First-principles data

Task: estimate the detailed balance with unit sticking on rev-vdW-DF2 result for Zr(CH3)2Cp2 adsorbed on Al-terminated D023-ZrAl3(110) (remark: this method missed its lab check on binding energies).
Answer: lg(k_des/s⁻¹) at T = 200 °C 11.0, lg(k_des/s⁻¹) at T = 300 °C 12.2 and lg(k_des/s⁻¹) at T = 400 °C 13.0

Task: estimate the detailed balance with unit sticking on rev-vdW-DF2 result for SiH2I2 adsorbed on Si/Ti-terminated Ti5Si3(0001) (remark: this method missed its lab check on binding energies; the program warned about an electronic state; an adsorbate has partly split; some starts fell apart, so it may be short-lived).
Answer: lg(k_des/s⁻¹) at T = 200 °C -16.0, lg(k_des/s⁻¹) at T = 300 °C -10.3 and lg(k_des/s⁻¹) at T = 400 °C -6.3

Task: estimate the detailed balance with unit sticking on RPBE//rev-vdW-DF2 result for SiH3I on (010)-oriented ScSi with a mixed Sc/Si terminating layer (crystal axes chosen so that c < a < b) (remark: the same calculation in rev-vdW-DF2 missed its lab check on binding energies; a pose with a barely broken bond is lower; some starts fell apart, so it may be short-lived).
Answer: lg(k_des/s⁻¹) at T = 200 °C 5.5, lg(k_des/s⁻¹) at T = 300 °C 7.4 and lg(k_des/s⁻¹) at T = 400 °C 8.6

Q: What does detailed balance with unit sticking on r²SCAN+rVV10//rev-vdW-DF2 give for NH3_ads on iridium (100) (remark: the same calculation in rev-vdW-DF2 missed its lab check on binding energies)?
A: The lg(k_des/s⁻¹) at T = 200 °C is -0.1, the lg(k_des/s⁻¹) at T = 300 °C is 2.5 and the lg(k_des/s⁻¹) at T = 400 °C is 4.3.

Task: estimate the detailed balance with unit sticking on RPBE//rev-vdW-DF2 result for Rh(hfac)(CO)2/Rh(100) (hfac: hexafluoroacetylacetonate) (remark: the same calculation in rev-vdW-DF2 missed its lab check on binding energies).
Answer: lg(k_des/s⁻¹) at T = 200 °C 4.9, lg(k_des/s⁻¹) at T = 300 °C 7.4 and lg(k_des/s⁻¹) at T = 400 °C 9.2

Q: What does detailed balance with unit sticking on r²SCAN+rVV10//rev-vdW-DF2 give for Al(EtCp)(CH3)2 adsorbed on Al/Ru-terminated RuAl(110) (remark: the same calculation in rev-vdW-DF2 missed its lab check on binding energies; an adsorbate's ring lies on the surface, and has nearly left its metal; the slab's lower magnetic state isn't used)?
A: The lg(k_des/s⁻¹) at T = 200 °C is -16.5, the lg(k_des/s⁻¹) at T = 300 °C is -9.9 and the lg(k_des/s⁻¹) at T = 400 °C is -5.3.

Task: estimate the detailed balance with unit sticking on r²SCAN+rVV10//rev-vdW-DF2 result for AlH2(N(CH3)2) on the Al-terminated Ni2Al3(10-11) surface (remark: the same calculation in rev-vdW-DF2 missed its lab check on binding energies).
Answer: lg(k_des/s⁻¹) at T = 200 °C -11.7, lg(k_des/s⁻¹) at T = 300 °C -6.5 and lg(k_des/s⁻¹) at T = 400 °C -3.0

Task: estimate the detailed balance with unit sticking on optB88-vdW//rev-vdW-DF2 result for Al(N(CH3)2)2(dmap) adsorbed on Al/Cu-terminated η2-CuAl(001) (axes b < c < a) (dmap: 1-dimethylamino-2-propoxide) (remark: the same calculation in rev-vdW-DF2 missed its lab check on binding energies).
Answer: lg(k_des/s⁻¹) at T = 200 °C -13.5, lg(k_des/s⁻¹) at T = 300 °C -7.4 and lg(k_des/s⁻¹) at T = 400 °C -3.1

Task: estimate the detailed balance with unit sticking on optB88-vdW//rev-vdW-DF2 result for Al(N(CH3)2)2(acac) adsorbed on Al-terminated NiAl(100) (acac: acetylacetonate) (remark: the same calculation in rev-vdW-DF2 missed its lab check on binding energies).
Answer: lg(k_des/s⁻¹) at T = 200 °C -23.4, lg(k_des/s⁻¹) at T = 300 °C -15.5 and lg(k_des/s⁻¹) at T = 400 °C -10.0

Q: What does detailed balance with unit sticking on r²SCAN+rVV10//rev-vdW-DF2 give for adsorbed HN(CH3)2 on θ-CuAl2(101) with mixed Al/Cu termination (remark: the same calculation in rev-vdW-DF2 missed its lab check on binding energies)?
A: The lg(k_des/s⁻¹) at T = 200 °C is 3.1, the lg(k_des/s⁻¹) at T = 300 °C is 5.4 and the lg(k_des/s⁻¹) at T = 400 °C is 7.0.

Q: What does detailed balance with unit sticking on optB88-vdW//rev-vdW-DF2 give for HfCpCl3 adsorbed on Si-terminated HfSi(210) (axes b < c < a) (remark: the same calculation in rev-vdW-DF2 missed its lab check on binding energies)?
A: The lg(k_des/s⁻¹) at T = 200 °C is -5.7, the lg(k_des/s⁻¹) at T = 300 °C is -1.4 and the lg(k_des/s⁻¹) at T = 400 °C is 1.5.

Q: What does detailed balance with unit sticking on r²SCAN+rVV10//rev-vdW-DF2 give for atomic F adsorbed on Hf/N-terminated HfN(100) (remark: the same calculation in rev-vdW-DF2 missed its lab check on binding energies)?
A: The lg(k_des/s⁻¹) at T = 200 °C is -53.1, the lg(k_des/s⁻¹) at T = 300 °C is -41.3 and the lg(k_des/s⁻¹) at T = 400 °C is -33.1.

Q: What does detailed balance with unit sticking on rev-vdW-DF2 give for CH2CHCHCH2 adsorbed on Si-terminated hexagonal MoSi2(10-11) (remark: this method missed its lab check on binding energies)?
A: The lg(k_des/s⁻¹) at T = 200 °C is 2.4, the lg(k_des/s⁻¹) at T = 300 °C is 5.1 and the lg(k_des/s⁻¹) at T = 400 °C is 7.0.

Task: estimate the detailed balance with unit sticking on rev-vdW-DF2 result for CH3F adsorbed on Si-terminated Mo5Si3(110) (remark: this method missed its lab check on binding energies).
Answer: lg(k_des/s⁻¹) at T = 200 °C 12.3, lg(k_des/s⁻¹) at T = 300 °C 12.4 and lg(k_des/s⁻¹) at T = 400 °C 12.5

Task: estimate the detailed balance with unit sticking on optB88-vdW//rev-vdW-DF2 result for cyclo[C(CH2CH3)(SiI3)CHCHCHCH] adsorbed on Ni/Si-terminated NiSi(010) (axes b < a < c) (remark: the same calculation in rev-vdW-DF2 missed its lab check on binding energies).
Answer: lg(k_des/s⁻¹) at T = 200 °C -1.9, lg(k_des/s⁻¹) at T = 300 °C 2.0 and lg(k_des/s⁻¹) at T = 400 °C 4.7

Q: What does detailed balance with unit sticking on rev-vdW-DF2 give for ZrF3 adsorbed on Si-terminated ZrSi2(021) (axes c < a < b) (remark: this method missed its lab check on binding energies)?
A: The lg(k_des/s⁻¹) at T = 200 °C is -13.5, the lg(k_des/s⁻¹) at T = 300 °C is -8.1 and the lg(k_des/s⁻¹) at T = 400 °C is -4.3.

Q: What does detailed balance with unit sticking on r²SCAN+rVV10//rev-vdW-DF2 give for Cu(P(CH3)3)Cp adsorbed on Cu(111) (remark: the same calculation in rev-vdW-DF2 missed its lab check on binding energies)?
A: The lg(k_des/s⁻¹) at T = 200 °C is -5.5, the lg(k_des/s⁻¹) at T = 300 °C is -1.6 and the lg(k_des/s⁻¹) at T = 400 °C is 1.1.

Q: What does detailed balance with unit sticking on optB88-vdW//rev-vdW-DF2 give for Pt(PF3)4_ads on platinum (111) (remark: the same calculation in rev-vdW-DF2 missed its lab check on binding energies)?
A: The lg(k_des/s⁻¹) at T = 200 °C is 9.5, the lg(k_des/s⁻¹) at T = 300 °C is 10.8 and the lg(k_des/s⁻¹) at T = 400 °C is 11.6.

Q: What does detailed balance with unit sticking on optB88-vdW//rev-vdW-DF2 give for Ti(CH3)2Cp2 adsorbed on Si/Ti-terminated C54-TiSi2(131) (axes a < b < c) (remark: the same calculation in rev-vdW-DF2 missed its lab check on binding energies)?
A: The lg(k_des/s⁻¹) at T = 200 °C is -2.2, the lg(k_des/s⁻¹) at T = 300 °C is 1.3 and the lg(k_des/s⁻¹) at T = 400 °C is 3.7.